Calculated properties

ordered W0.75Mo0.25STe, Cl substitutional on S (Cl_S) (site 2 of 2) in a sheet, 1 out of 12 / BEEF-vdW / calculated largest eigenvalue gap in the neighborhood of the Fermi level: 1.066 eV / calculated E_LUMO − E_HOMO: 0.000 eV